First-principles data

dmitryivanovite (calcium monoaluminate), Al 2p photoelectron line, reference: aluminium, in space group 225 by r2SCAN meta-GGA -> binding energy E<sub>B</sub> (E<sub>VBM</sub> = 0) 71.06 eV, shift in binding energy -1.64 eV, initial-state core-level shift -4.30 eV, core-level shift due to final-state effects 2.66 eV
ordered In<sub>0.25</sub>Al<sub>0.75</sub>Sb (P-43m), In 3d5/2 photoelectron line by HSE06 hybrid DFT -> binding energy E<sub>B</sub> (E<sub>VBM</sub> = 0) 441.30 eV
BaCu<sub>3</sub>InS<sub>4</sub> (Ama2), S 2p photoelectron line, reference: 2H-TaS2, in space group 194 by r2SCAN meta-GGA -> binding energy E<sub>B</sub> (E<sub>VBM</sub> = 0) 161.82 eV, shift in binding energy 1.01 eV, initial-state core-level shift 0.53 eV, core-level shift due to final-state effects 0.48 eV
2H-molybdenum(IV) sulfide, Mo 3d5/2 photoelectron line by HSE06 hybrid DFT -> binding energy E<sub>B</sub> (E<sub>VBM</sub> = 0) 227.57 eV
rhombohedral Bi2Se3 (R-3m), Bi 4f core level, reference: bismuth, in space group 166 by r2SCAN meta-GGA -> binding energy E<sub>B</sub> (E<sub>VBM</sub> = 0) 157.63 eV, shift in binding energy 0.63 eV, initial-state core-level shift 0.32 eV, core-level shift due to final-state effects 0.31 eV
wurtzite ZnS (P63mc), S 2p core level, reference: 2H-TaS2, in space group 194 by r2SCAN meta-GGA -> binding energy E<sub>B</sub> (E<sub>VBM</sub> = 0) 161.04 eV, shift in binding energy 0.23 eV, initial-state core-level shift -0.58 eV, core-level shift due to final-state effects 0.81 eV
rock-salt calcium monosulfide (Fm-3m), Ca 2p photoelectron line, reference: calcium, in space group 225 by r2SCAN meta-GGA -> binding energy E<sub>B</sub> (E<sub>VBM</sub> = 0) 344.96 eV, shift in binding energy -1.24 eV, initial-state core-level shift -3.16 eV, core-level shift due to final-state effects 1.92 eV
BiInO3 (Pna21), In 3d5/2 core level by HSE06 hybrid DFT -> binding energy E<sub>B</sub> (E<sub>VBM</sub> = 0) 439.85 eV
ordered ZnSe<sub>0.75</sub>S<sub>0.25</sub> (R3m), Se 3d photoelectron line, reference: 2H-NbSe2, in space group 194 by r2SCAN meta-GGA -> binding energy E<sub>B</sub> (E<sub>VBM</sub> = 0) 53.49 eV, shift in binding energy 0.39 eV, initial-state core-level shift -0.45 eV, core-level shift due to final-state effects 0.84 eV
MgZn7Se8 (F-43m), Se 3d core level, reference: 2H-NbSe2, in space group 194 by r2SCAN meta-GGA -> binding energy E<sub>B</sub> (E<sub>VBM</sub> = 0) 53.32 eV, shift in binding energy 0.22 eV, initial-state core-level shift -0.63 eV, core-level shift due to final-state effects 0.84 eV
Ag<sub>3</sub>AsS<sub>4</sub> (silver tetrathioarsenate) (Pmn2<sub>1</sub>), Ag 3d5/2 photoelectron line by HSE06 hybrid DFT -> binding energy E<sub>B</sub> (E<sub>VBM</sub> = 0) 364.96 eV
spinel nickel orthogermanate, O 1s photoelectron line by r²SCAN+U -> binding energy E<sub>B</sub> (E<sub>VBM</sub> = 0) 529.24 eV
diindium pentatelluride(I) (Cc), Te 3d5/2 photoelectron line by HSE06 hybrid DFT -> binding energy E<sub>B</sub> (E<sub>VBM</sub> = 0) 569.16 eV
CaTiF<sub>6</sub> (calcium fluorotitanate) (Fm-3m), Ca 2p3/2 photoelectron line by HSE06 hybrid DFT -> binding energy E<sub>B</sub> (E<sub>VBM</sub> = 0) 341.63 eV
Sn<sub>4</sub>(C<sub>2</sub>O<sub>4</sub>)(PO<sub>4</sub>)<sub>2</sub> (P2<sub>1</sub>/c), O 1s photoelectron line, reference: IrO2, in space group 136 by r2SCAN meta-GGA -> binding energy E<sub>B</sub> (E<sub>VBM</sub> = 0) 530.45 eV, shift in binding energy 0.45 eV, initial-state core-level shift -1.80 eV, core-level shift due to final-state effects 2.25 eV
Ag<sub>2</sub>ZnSiO<sub>4</sub> (Pc), O 1s photoelectron line, reference: IrO2, in space group 136 by r2SCAN meta-GGA -> binding energy E<sub>B</sub> (E<sub>VBM</sub> = 0) 529.27 eV, shift in binding energy -0.73 eV, initial-state core-level shift -2.48 eV, core-level shift due to final-state effects 1.76 eV